With DFT-HSE06, we obtain for Mg2Sn3O8 (space group P4332) a volume of 12.7 Å³ per atom.

Calculations on NaLiCdTe2 (space group Cmc21) with r2SCAN+rVV10 yield a volume of 27.5 Å³ per atom.

Calculations on Ac3 O4 (space group P-3m1) with DFT-r2SCAN yield a volume of 20.3 Å³ per atom.

Calculations on Ag6Al8S15 (space group F23) with r2SCAN+rVV10 yield a volume of 23.7 Å³ per atom.

Calculations on Ge3 Ti1 V4 (space group I4/mcm) with DFT-r2SCAN yield a volume of 14.5 Å³ per atom.

Calculations on Ag1 As1 Ba4 Se2 (space group P4/mmm) with r2SCAN+rVV10 yield a volume of 36.8 Å³ per atom.

Calculations on Be1 Cu5 Ge2 Hg2 Te10 (space group I-4) with DFT-r2SCAN yield a volume of 27.6 Å³ per atom.

With DFT-r2SCAN, we obtain for Pd5Zn21 (space group Fmm2) a volume of 14.1 Å³ per atom.

With DFT-r2SCAN, we obtain for Mo1 Sb1 Ta1 (space group P4/nmm) a volume of 20.6 Å³ per atom.

Calculations on Ba16 Cu7 La1 Np1 O48 Te7 (space group Cmmm) with DFT-r2SCAN yield a volume of 14.2 Å³ per atom.

Calculations on O10 Sn4 Ti1 (space group P-1) with DFT-HSE06 yield a volume of 11.7 Å³ per atom.

With DFT-r2SCAN, we obtain for Mo1 O8 Rb1 V1 Zn2 (space group R3) a volume of 14.8 Å³ per atom.

With DFT-PBEsol, we obtain for Gd1 Ni4 Si1 (space group Cmmm) a volume of 13.2 Å³ per atom.

Calculations on Ga6 Ge1 Rb1 (space group R-3m) with r2SCAN+rVV10 yield a volume of 22.6 Å³ per atom.

With r2SCAN+U+rVV10, we obtain for Mo1 O6 Ta1 Th1 (space group Pna2$_{1}$) a volume of 13.0 Å³ per atom.

With DFT-r2SCAN, we obtain for B1 Ga4 Ni12 (space group P4/mmm) (no spin) a volume of 10.9 Å³ per atom.